[ωB97M-V/SMD//B3LYP-D4 with 12 explicit outer waters] H⁺ dissociation from aqueous [MoO₃(C₂H₃O₂)(H₂O)]⁻ to form [MoO₃(C₂H₃O₂)(OH)]²⁻, ligand, in any protonation state: acetate (remark: this method missed its lab check; the method's mean absolute error on like measurements is 1.6 log units; a species often fell apart among outer waters): pK_a at 25 °C = 6.1, Δ_rG⦵(25 °C) = 34.8 kJ/mol
[ωB97M-V/SMD//B3LYP-D4 with no outer waters and a literature proton hydration energy] the aqueous equilibrium C4H6O4 ⇌ C4H5O4⁻ + H⁺, ligand, in any protonation state: succinate (remark: this method missed its lab check; the method's mean absolute error on like measurements is 3.0 log units): pK_a at 25 °C = 5.8, Δ_rG⦵(25 °C) = 33.1 kJ/mol
[r2SCAN-D4/SMD//B3LYP-D4 with no outer waters and a literature proton hydration energy] aqueous acid–base equilibrium [Ru(OH)₃(H₂O)₃] ⇌ H⁺ + [Ru(OH)₄(H₂O)₂]⁻ (remark: the same calculation in ωB97M-V/SMD missed its lab check; the method's mean absolute error on like measurements is 4.0 log units): pK_a at 25 °C = 11.9
[ωB97M-V/SMD//B3LYP-D4 with no outer waters and a literature proton hydration energy] aqueous acid–base equilibrium [MnO₂(OH)₂] ⇌ H⁺ + [MnO₃(OH)]⁻ (remark: this method missed its lab check; the method's mean absolute error on like measurements is 4.1 log units): pK_a at 25 °C = -2.1, Δ_rG⦵(25 °C) = -12.1 kJ/mol
[PBE0-D3(BJ)/SMD//B3LYP-D4 with no outer waters and a literature proton hydration energy] the aqueous equilibrium [Cu(C2O4)(H2O)4] ⇌ [Cu(C2O4)(OH)(H2O)2]⁻ + H2O + H⁺, ligand, in any protonation state: oxalate (remark: the same calculation in ωB97M-V/SMD missed its lab check; the method's mean absolute error on like measurements is 4.1 log units): pK_a at 25 °C = 9.1
[r2SCAN-D4/SMD//B3LYP-D4 with no outer waters and a literature proton hydration energy] the aqueous equilibrium [MoO2(H3SiO4)2(H2O)2] ⇌ [MoO2(H3SiO4)2(OH)]⁻ + H2O + H⁺, ligand, in any protonation state: silicate (remark: the same calculation in ωB97M-V/SMD missed its lab check; the method's mean absolute error on like measurements is 4.0 log units): pK_a at 25 °C = 3.0
[ωB97M-V/SMD//B3LYP-D4 with no outer waters and a literature proton hydration energy] the aqueous equilibrium [Ce(OH)2(H2O)5]⁺ ⇌ [Ce(OH)3(H2O)3] + H2O + H⁺ (remark: this method missed its lab check; the method's mean absolute error on like measurements is 4.1 log units): pK_a at 25 °C = 10.6, Δ_rG⦵(25 °C) = 60.3 kJ/mol
[LC-ωPBE-D3(BJ)/SMD//B3LYP-D4 with no outer waters and a literature proton hydration energy] the aqueous equilibrium [Ni(C6H5N3)(H2O)5]²⁺ ⇌ [Ni(C6H4N3)(H2O)5]⁺ + H⁺, ligand, in any protonation state: benzotriazole (remark: the same calculation in ωB97M-V/SMD missed its lab check; the method's mean absolute error on like measurements is 4.1 log units): pK_a at 25 °C = 8.4
[DLPNO-CCSD(T)/CBS//B3LYP-D4 plus ωB97M-V/SMD solvation with no outer waters and a literature proton hydration energy] deprotonation of [TiO(C₂H₅NO₂)(H₂O)₄]²⁺ in water to give [Ti(C₂H₅NO₂)(OH)₃(H₂O)₂]⁺ and H⁺, ligand, in any protonation state: glycinate (remark: the same calculation in ωB97M-V/SMD missed its lab check; the method's mean absolute error on like measurements is 4.4 log units): pK_a at 25 °C = 5.9
[ωB97M-V/SMD//B3LYP-D4 with 12 explicit outer waters plus a DLPNO-CCSD(T) correction found without them] acid dissociation [WO(O₂)(OH)₂(H₂O)₂] ⇌ [WO₂(O₂)(OH)]⁻ + H⁺ + 2 H₂O in water, ligand, in any protonation state: peroxide (remark: the same calculation in ωB97M-V/SMD missed its lab check; the method's mean absolute error on like measurements is 1.9 log units): pK_a at 25 °C = 4.3
[ωB97M-V/SMD//B3LYP-D4 with 12 explicit outer waters plus a DLPNO-CCSD(T) correction found without them] H⁺ dissociation from aqueous [SbF(OH)₅]⁻ to form [SbOF(OH)₄]²⁻ (remark: the same calculation in ωB97M-V/SMD missed its lab check; the method's mean absolute error on like measurements is 1.9 log units): pK_a at 25 °C = 12.5
[LC-ωPBE-D3(BJ)/SMD//B3LYP-D4 with no outer waters and a literature proton hydration energy] the aqueous equilibrium CH6N⁺ ⇌ CH5N + H⁺, ligand, in any protonation state: methylamine (remark: the same calculation in ωB97M-V/SMD missed its lab check; the method's mean absolute error on like measurements is 3.8 log units): pK_a at 25 °C = 10.7
[ωB97M-V/SMD//B3LYP-D4 with no outer waters and a literature proton hydration energy] deprotonation of [TiF(OH)(H₂O)₄]²⁺ in water to give [TiOF(H₂O)₄]⁺ and H⁺ (remark: this method missed its lab check; the method's mean absolute error on like measurements is 4.1 log units): pK_a at 25 °C = -9.1, Δ_rG⦵(25 °C) = -52.2 kJ/mol
[ωB97M-V/SMD//B3LYP-D4 with 12 explicit outer waters plus a DLPNO-CCSD(T) correction found without them] solution-phase equilibrium [NbO(OH)₂(H₂O)₃]⁺ ⇄ [NbO(OH)₃(H₂O)₂] + H⁺ (solvent: water) (remark: the same calculation in ωB97M-V/SMD missed its lab check; the method's mean absolute error on like measurements is 1.9 log units): pK_a at 25 °C = 4.2
[PBE0-D3(BJ)/SMD//B3LYP-D4 with 12 explicit outer waters] H⁺ dissociation from aqueous [SbCl(OH)₅]⁻ to form [SbOCl(OH)₄]²⁻ (remark: the same calculation in ωB97M-V/SMD missed its lab check; the method's mean absolute error on like measurements is 2.2 log units): pK_a at 25 °C = 11.0
[r2SCAN-D4/SMD//B3LYP-D4 with 12 explicit outer waters] [Pb(H₂PO₄)(H₂O)₄]⁺ = [Pb(HPO₄)(H₂O)₃] + H₂O + H⁺ (aqueous), ligand, in any protonation state: phosphate (remark: the same calculation in ωB97M-V/SMD missed its lab check; the method's mean absolute error on like measurements is 2.6 log units): pK_a at 25 °C = 1.5
[ωB97M-V/C-PCM//B3LYP-D4 with no outer waters and a literature proton hydration energy] aqueous acid–base equilibrium [AsCl(OH)₂] ⇌ H⁺ + [AsOCl(OH)]⁻ (remark: the same calculation in ωB97M-V/SMD missed its lab check): pK_a at 25 °C = 6.7
[r2SCAN-D4/SMD//B3LYP-D4 with no outer waters and a literature proton hydration energy] H⁺ dissociation from aqueous [Si(C₆H₆O₇)(OH)₃]⁻ to form [Si(C₆H₅O₇)(OH)₃]²⁻, ligand, in any protonation state: citrate (remark: the same calculation in ωB97M-V/SMD missed its lab check; the method's mean absolute error on like measurements is 4.0 log units): pK_a at 25 °C = 6.1
[ωB97M-V/C-PCM//B3LYP-D4 with no outer waters and a literature proton hydration energy] [Mo(NH₃)(H₂O)₅]3+ = [Mo(NH₃)(OH)(H₂O)₄]2+ + H+ (aqueous) (remark: the same calculation in ωB97M-V/SMD missed its lab check): pK_a at 25 °C = -7.6
[PBE0-D3(BJ)/SMD//B3LYP-D4 with 12 explicit outer waters] [Cu(CH₂N₅)(H₂O)₅]⁺ = [Cu(CH₂N₅)(OH)(H₂O)₃] + H₂O + H⁺ (aqueous), ligand, in any protonation state: 5-aminotetrazolate (remark: the same calculation in ωB97M-V/SMD missed its lab check; the method's mean absolute error on like measurements is 2.2 log units; a structure keeps a stray imaginary mode): pK_a at 25 °C = 5.2
[ωB97M-V/SMD//B3LYP-D4 with no outer waters and a literature proton hydration energy] the aqueous equilibrium [Ni(OH)(H2O)5]⁺ ⇌ [Ni(OH)2(H2O)4] + H⁺ (remark: this method missed its lab check; the method's mean absolute error on like measurements is 4.1 log units): pK_a at 25 °C = 13.4, Δ_rG⦵(25 °C) = 76.7 kJ/mol
[r2SCAN-D4/SMD//B3LYP-D4 with 12 explicit outer waters] [Zr(C₂O₄)(OH)₂(H₂O)₃] = [Zr(C₂O₄)(OH)₃(H₂O)]⁻ + H₂O + H⁺ in water, ligand, in any protonation state: oxalate (remark: the same calculation in ωB97M-V/SMD missed its lab check; the method's mean absolute error on like measurements is 2.6 log units): pK_a at 25 °C = 4.2
[r2SCAN-D4/SMD//B3LYP-D4 with 12 explicit outer waters] H⁺ dissociation from aqueous [TaO(OH)₄(H₂O)]⁻ to form [TaO(OH)₅]²⁻ (remark: the same calculation in ωB97M-V/SMD missed its lab check; the method's mean absolute error on like measurements is 2.6 log units): pK_a at 25 °C = 6.7
[ωB97M-V/SMD//B3LYP-D4 with 12 explicit outer waters] the aqueous equilibrium [TaF4(OH)(H2O)] ⇌ [TaF4(OH)2]⁻ + H⁺ (remark: this method missed its lab check; the method's mean absolute error on like measurements is 1.6 log units): pK_a at 25 °C = 0.8, Δ_rG⦵(25 °C) = 4.7 kJ/mol
[LC-ωPBE-D3(BJ)/SMD//B3LYP-D4 with no outer waters and a literature proton hydration energy] deprotonation of [VO(H₂O)₅]²⁺ in water to give [VO(OH)(H₂O)₄]⁺ and H⁺ (remark: the same calculation in ωB97M-V/SMD missed its lab check; the method's mean absolute error on like measurements is 4.1 log units): pK_a at 25 °C = 1.7
[LC-ωPBE-D3(BJ)/SMD//B3LYP-D4 with no outer waters and a literature proton hydration energy] the aqueous equilibrium [VOF2(OH)(H2O)2] ⇌ [VO2F2]⁻ + 2 H2O + H⁺ (remark: the same calculation in ωB97M-V/SMD missed its lab check; the method's mean absolute error on like measurements is 4.1 log units): pK_a at 25 °C = -5.6
[ωB97M-V/C-PCM//B3LYP-D4 with no outer waters and a literature proton hydration energy] [RuO₃(OH)(H₂O)] = [RuO₄]⁻ + H₂O + H⁺ in water (remark: the same calculation in ωB97M-V/SMD missed its lab check): pK_a at 25 °C = -5.2
[PBE0-D3(BJ)/SMD//B3LYP-D4 with no outer waters and a literature proton hydration energy] acid dissociation [Fe(OH)₃(H₂O)₃] ⇌ [Fe(OH)₄]⁻ + H⁺ + 2 H₂O in water (remark: the same calculation in ωB97M-V/SMD missed its lab check; the method's mean absolute error on like measurements is 4.1 log units): pK_a at 25 °C = 2.0
[DLPNO-CCSD(T)/CBS//B3LYP-D4 plus ωB97M-V/SMD solvation with no outer waters and a literature proton hydration energy] formation of [Pb(NH₃)(OH)(H₂O)₂]⁺(aq) from [Pb(NH₃)(H₂O)₅]²⁺(aq) with release of H⁺ and 2 H₂O into solution (remark: the same calculation in ωB97M-V/SMD missed its lab check; the method's mean absolute error on like measurements is 4.4 log units): pK_a at 25 °C = 4.0
[DLPNO-CCSD(T)/CBS//B3LYP-D4 plus ωB97M-V/SMD solvation with no outer waters and a literature proton hydration energy] formation of [Si(C₂H₄NO₂)(OH)₄]⁻ from [Si(C₂H₄NO₂)(OH)₃] and H₂O in aqueous solution with release of H⁺, ligand, in any protonation state: glycinate (remark: the same calculation in ωB97M-V/SMD missed its lab check; the method's mean absolute error on like measurements is 4.4 log units): pK_a at 25 °C = 10.8
[r2SCAN-D4/SMD//B3LYP-D4 with no outer waters and a literature proton hydration energy] aqueous acid–base equilibrium C₆H₁₄NO₄⁺ ⇌ H⁺ + C₆H₁₃NO₄, ligand, in any protonation state: bicinate (remark: the same calculation in ωB97M-V/SMD missed its lab check; the method's mean absolute error on like measurements is 3.4 log units): pK_a at 25 °C = -0.1
[PBE0-D3(BJ)/SMD//B3LYP-D4 with no outer waters and a literature proton hydration energy] [Sn(H₂PO₄)(H₂O)₄]⁺ = [Sn(HPO₄)(H₂O)₃] + H₂O + H⁺ (aqueous), ligand, in any protonation state: phosphate (remark: the same calculation in ωB97M-V/SMD missed its lab check; the method's mean absolute error on like measurements is 4.1 log units): pK_a at 25 °C = 0.6